r2SCAN gives LaNi4Ga2Al in R-3m a density of states within about 0.2 eV of the Fermi level of 0.584 states/eV per atom.
rVV10 gives WMo2Te6 in C2/m (-1.2% biaxial strain in the (001) plane) (remark: doubtful: the average over energy may be far from the value at the Fermi level itself, and can even change the other way) a density of states within about 0.2 eV of the Fermi level of 0.589 states/eV per atom.